## Ce3PN5 in No. 140
r2SCAN results
in-plane electron effective mass m*ab: 6.4 m₀
conduction-band effective mass along c: 21 m₀

## RbK2BiCl6 (rubidium potassium bismuth chloride) in No. 146
r2SCAN+rVV10 results
in-plane electron effective mass m*ab: 3.3 m₀
conduction-band effective mass along c: 3.7 m₀

## Rb3Sr2BiO6 (rubidium strontium bismuth oxide) in No. 12
r2SCAN results
effective electron mass at 18° to the a direction: 0.51 m₀
electron effective mass along b: 0.56 m₀
electron effective mass at 18° from the normal to the ab plane: 0.58 m₀

## Cd2PdNpO6 in C2/m
r2SCAN results
conduction-band effective mass along c: 1.0 m₀
electron effective mass along b: 1.2 m₀

## Li2ReH9 (lithium rhenium hydride) in No. 8
r2SCAN results
electron effective mass along b: 1.8 m₀
me* (4° from [101]): 2.4 m₀
me* (26° from [10−1]): 2.8 m₀

## Pb4Zn2Si3O11(SO4) in No. 4
r2SCAN results
electron effective mass along b: 0.85 m₀
me* at 2° from the (100) plane normal: 1.6 m₀
effective electron mass at 2° to the c direction: 5.2 m₀

## BaHfH6 (barium hafnium hydride) in No. 13
r2SCAN results
me* (10° from [10−1]): 0.77 m₀
electron effective mass along b: 0.96 m₀
me* (11° from [101]): 1.8 m₀

## BaWS4 (barium tungsten sulfide) in No. 14
r2SCAN+rVV10 results
me* at 19° from the (100) plane normal: 1.1 m₀
electron effective mass along b: 2.4 m₀
effective electron mass at 19° to the c direction: 4.2 m₀

## C12H13ClN2OS in No. 2
r2SCAN+rVV10 results
effective electron mass at 2° to the a direction: 7.1 m₀
electron effective mass at 9° from the normal to the ab plane: 18 m₀
conduction-band effective mass at 10° to the b direction: 47 m₀

## Bi(TeO3)F in Pca21
r2SCAN results
conduction-band effective mass along c: 1.2 m₀
electron effective mass along b: 1.3 m₀
a-axis electron effective mass: 6.4 m₀

## TlYP2Se6 in No. 4
r2SCAN+rVV10 results
effective electron mass at 21° to the a direction: 1.0 m₀
electron effective mass along b: 1.6 m₀
me* (12° from [101]): 2.2 m₀

## Co3NbO8 in P1
r2SCAN+U results
effective electron mass at 4° to the a direction: 3.9 m₀
conduction-band effective mass 3° off the ac-plane normal: 10 m₀

## iron orthotantalate in No. 13
r2SCAN+U results
electron effective mass along b: 9.4 m₀
conduction-band effective mass along c: 16 m₀

## NaBaUCl6 (sodium barium uranium chloride) in No. 163
r2SCAN+U results
in-plane electron effective mass m*ab: 12 m₀
conduction-band effective mass along c: 4.0 m₀

## C5H11MnNO6 in No. 9
r2SCAN+U+rVV10 results
electron effective mass at 24° from the normal to the ab plane: 7.0 m₀
electron effective mass along b: 14 m₀
me* (2° from [10−1]): 14 m₀

## ScRhF6 (scandium rhodium fluoride) in No. 148
r2SCAN results
in-plane electron effective mass m*ab: 1.9 m₀
conduction-band effective mass along c: 1.7 m₀

## Cs2LiIrCl6 in P-3m1
r2SCAN+rVV10 results
in-plane electron effective mass m*ab: 1.4 m₀
conduction-band effective mass along c: 24 m₀

## In2Sn3F8 (indium tin fluoride) in No. 15
r2SCAN+rVV10 results
effective electron mass at 20° to the c direction: 0.69 m₀
electron effective mass along b: 0.80 m₀
me* at 20° from the (100) plane normal: 0.97 m₀

## BiF4 (bismuth fluoride) in No. 139
r2SCAN+rVV10 results
in-plane electron effective mass m*ab: 1.6 m₀

## Na2Ce2Cl7 in Imm2
r2SCAN+U results
conduction-band effective mass along c: 49 m₀

## CsYBeSe3 in Cmcm
r2SCAN+rVV10 results
a-axis electron effective mass: 0.28 m₀
conduction-band effective mass along c: 1.3 m₀
electron effective mass along b: 1.4 m₀

## RaDyAgTe3 in Cmcm
r2SCAN+rVV10 results
a-axis electron effective mass: 0.30 m₀
electron effective mass along b: 0.79 m₀
conduction-band effective mass along c: 0.93 m₀

## BiSbTe3 in P2/m
r2SCAN+rVV10 results
electron effective mass along b: 0.13 m₀
effective electron mass at 4° to the a direction: 0.14 m₀
electron effective mass at 4° from the normal to the ab plane: 0.49 m₀

## BSeF in No. 6
r2SCAN+rVV10 results
electron effective mass along b: 0.17 m₀
effective electron mass at 15° to the a direction: 1.8 m₀
electron effective mass at 15° from the normal to the ab plane: 3.1 m₀